First-principles data

Compound; Symmetry; System; Theory; Remark; Result
B20 MnSi; P213; (001) slab, slab thickness = 9.0 Å; PBE; -; "DOS within ~0.2 eV of E_F 0.554 states/eV per atom; electron spin polarization in an energy window around E_F -35.10 %; highest spin moment of any atom 2.668 Bohr magnetons"
PdTeSe; C2/m; (001) slab, slab thickness = 11.5 Å; PBE; -; DOS within ~0.2 eV of E_F 0.521 states/eV per atom
Cu; -; (0001) film, thickness ≈ 8 Å; PBE; -; DOS within ~0.2 eV of E_F 0.359 states/eV per atom
Au; -; (111) slab, slab thickness = 14.5 Å; PBE; -; DOS within ~0.2 eV of E_F 0.299 states/eV per atom
TiHfN; Cmmm; -; PBEsol; -; DOS within ~0.2 eV of E_F 0.451 states/eV per atom
rutile VO2; P42/mnm; (100) slab, slab thickness = 4.5 Å; LDA; -; "DOS within ~0.2 eV of E_F 0.412 states/eV per atom; electron spin polarization in an energy window around E_F 89.53 %; highest spin moment of any atom 0.995 Bohr magnetons"
MoGe2; Pnma; (001) slab, slab thickness = 4.3 Å; LDA; -; DOS within ~0.2 eV of E_F 0.811 states/eV per atom
oP10-FeB4; -; (010) slab, slab thickness = 7.9 Å; LDA; doubtful; DOS within ~0.2 eV of E_F 0.363 states/eV per atom